F-for-N substitution in the TiN(001)/a-HfO2/TiN(001) stack (excess O: 5.2 nm⁻²), in the electrode's outer plane at interface 1, at a site bonded to 1 Hf + 5 Ti, 8.6×10¹³ per cm² by r²SCAN (remark: one site in one model; includes another atom's leaving its site; another form of the defect shifts it differently; includes a wider rearrangement of the stack; only its sign was checked against measurements) -> shift of the metal/oxide barrier for electrons (positive toward higher effective work function) -0.42 eV